TiNbCo4Al2 (No. 115), Ag on the Ti site, 1 in 4 / HSE12s / density of states within about 0.4 eV of the Fermi level 0.499 states/eV per atom
Rb2AcOsO6 (No. 225), Ba on the Rb site, 1 in 8 / SCAN+rVV10 / density of states within about 0.4 eV of the Fermi level 0.549 states/eV per atom